Calculated properties

At the EAM (force field) level, tetragonal Co1 Ni2 Pt1 (P4/mmm, #123) shows a bulk modulus of 204 GPa.